{"formula": "Cu2 Nb1", "sg": "P6/mmm", "xc": "LDA (VWN)", "D(E) averaged from about 0.2 eV below to about 0.2 eV above E_F [states/eV per atom]": 0.307, "average v_F [10⁵ m/s]": 5.424}
{"formula": "In1 Sc1 Sr1", "case": "(100) surface slab, thickness t ≈ 7 Å (ordered-cell indices), Al substitution at the outermost In sites", "xc": "r2SCAN meta-GGA", "D(E) averaged from about 0.2 eV below to about 0.2 eV above E_F [states/eV per atom]": 0.914}
{"formula": "Be1 Hg1 S2 (110)", "sg": "I-42d", "case": "thickness t = 5.8 Å", "xc": "HSE06 hybrid DFT", "⟨d_NN⟩ [Å]": 2.134, "z_max − z_min of the slab's atomic positions [Å]": 4.529, "shortest interatomic distance [Å]": 2.005}
{"formula": "F14 Sr4 Zn3", "sg": "P-62m", "xc": "SevenNet-0+D3(BJ) (machine-learned potential)", "formation energy per atom [eV/atom]": -3.3}
{"formula": "Mo2 Sb3", "sg": "C2/m", "case": "Sn(Sb) defect (site 3 of 3), 1 of 18 replaced", "xc": "r²SCAN+rVV10", "remark": "doubtful: the average over energy may be far from the value at the Fermi level itself, and can even change the other way", "D(E) averaged from about 0.4 eV below to about 0.4 eV above E_F [states/eV per atom]": 0.447}
{"formula": "Ba1 O10", "sg": "P4/mmm", "xc": "GAM", "D(E) averaged from about 0.4 eV below to about 0.4 eV above E_F [states/eV per atom]": 0.922}
{"formula": "Zr4CuGa", "sg": "P4/mcc", "xc": "PET-OMat-S (machine-learned potential)", "elastic stiffness constant C11 [GPa]": 127.6, "elastic stiffness constant C12 [GPa]": 75.65, "elastic stiffness constant C13 [GPa]": 84.13, "elastic stiffness constant C33 [GPa]": 125.7, "elastic stiffness constant C44 [GPa]": 33.84, "highest zone-center phonon frequency of the computed cell [cm^-1]": 238.7}
{"formula": "TiS2", "case": "Ta substituting for Ti in a sheet, 11.1% Ta", "xc": "DFT-LDA", "D(E) averaged from about 0.4 eV below to about 0.4 eV above E_F [states/eV per atom]": 0.310}